DFT results

1. ordered Cd0.5Zn0.5Te (space group No. 122): G0W0@r²SCAN (with r²SCAN's spin-orbit coupling added) calculated G0W0+SOC direct band gap 1.83 eV, calculated ΔE_g (direct minus fundamental, SOC-corrected G0W0) 0.00 eV
2. BaPb3O4 (space group P-62c): G0W0@r²SCAN (with r²SCAN's spin-orbit coupling added) calculated G0W0+SOC direct band gap 3.19 eV, calculated ΔE_g (direct minus fundamental, SOC-corrected G0W0) 0.00 eV
3. AlAsO3 (space group R-3): G0W0@r²SCAN (with r²SCAN's spin-orbit coupling added) calculated G0W0+SOC direct band gap 6.94 eV, calculated ΔE_g (direct minus fundamental, SOC-corrected G0W0) 0.46 eV
4. LiZn2AlSe4 (space group No. 121): G0W0@r²SCAN (with r²SCAN's spin-orbit coupling added) calculated G0W0+SOC direct band gap 3.55 eV, calculated ΔE_g (direct minus fundamental, SOC-corrected G0W0) 0.00 eV